Ge₂Ni₂Pd₄Sn (space group Pm); r2SCAN (remark: doubtful: the cell and its end members may not have kept one structure); alloy formation enthalpy from the Amm2 parent compounds Pd₄Ni₂Ge₃ and Pd₄Ni₂Sn₃ -12.25 meV/atom